Simulation summary

bare Rh(111), reacted SiH3(NiPr2) (split into C6H14NSi (on Rh) and 3 × H (on Rh)), coverage 1.01 per nm² by r2SCAN on r2SCAN+rVV10 geometries (remark: other products may be lower) -> electron work function (EWF) with adsorbate 4.15 eV
(-111) surface of monoclinic ZrO2, bare at first, then loaded with 3.0 HF per nm², removal of one surface atom as H2O(g), 1.33 nm² supercell by rev-vdW-DF2//r2SCAN+rVV10 (remark: not checked against measurements; a rebuilt layer, which a real surface needn't reach; an upper bound) -> energy required for removal at the least strongly held site found, any ligands being taken from the surface 1.15 eV
OH-terminated α-cristobalite SiO2(101) bearing 4.9 single Si–OH groups per square nanometer, surface O atom (bonded to Si, and to Hf of the adsorbate; 0.3 Å below the adsorbate-free surface's top heavy atom) beside the adsorbed product of the step O-HfCl3* + MeOH → O-HfCl2(OMe)* + HCl (earlier: HfCl4 binds at O-H and loses Cl as HCl), at a coverage of 0.61/nm² by r2SCAN+rVV10 (remark: the product may have lower forms) -> d_O-Si 1.61 angstrom, interatomic distance of the O-Hf bond (substrate to adsorbate) 1.93 angstrom
gas-phase reaction TaEtF4 → TaHF4 + C2H4 by ωB97M(2)//PBE0-D3(BJ) (remark: not checked against measurements) -> reaction enthalpy change, ΔH_rxn (298 K) 143.0 kJ mol⁻¹
In-Ga-Zn oxide (amorphous, 3:1:1 metal atomic ratio), Ga atom (bonded to 5 O; to 4 O without the defect; 3.50 Å from the defect) at interstitial H (charge -1; as a hydroxyl; nearest metals In at 2.7 Å, In at 2.8 Å, In at 2.9 Å, In at 3.0 Å and Zn at 3.1 Å) by LAK on r2SCAN geometries (remark: such values missed their lab check; a learned potential made the glass; metals trap two of the electrons, and in HSE06 such forms are almost never as stable as charge +1; includes a lasting rearrangement of the glass) -> ⁷¹Ga quadrupolar coupling constant C_Q 20.9 MHz
reactant complex (RC) for MoCl5 + SiH(NH2)3 → MoHCl4 + SiCl(NH2)3 in the gas phase, doublet; second reactant: a molecular model of a hydride on nitride; surface modeled: silicon nitride by ωB97X-D3(BJ) -> ΔS with respect to the free reactants at 298 K and 1 bar -184.9 J/(mol K), length of the extra molybdenum-nitrogen bond connecting the two reaction partners 2.26 angstrom, Mo-N Mayer bond order (extra bond between the reactants) 0.51, net charge of the first reactant fragment from Hirshfeld population analysis -0.18 e, excess of spin-up over spin-down electrons on the first reactant's atoms 1.00
single gas-phase pair of neutral Cd and Xe atoms, lowest unrestricted SCF solution located by scalar-relativistic ωB97M-V (remark: unlike r2SCAN's) -> number of excess majority-spin electrons at a distance of 0.6 Å 4
SiMe3(NMe2) adsorbed on bare β-Ga2O3(010), coverage 0.73 × 10¹⁴ cm⁻², molecular state by r2SCAN+rVV10 (remark: the surface is metastable, as it has a lower form) -> distortion energy of the surface on adsorption 0.56 eV, adsorbate contribution to the deformation energy 0.34 eV, interaction energy of the deformed adsorbate and surface -2.98 eV, dispersion component of the adsorption energy from the nonlocal correlation functional -0.54 eV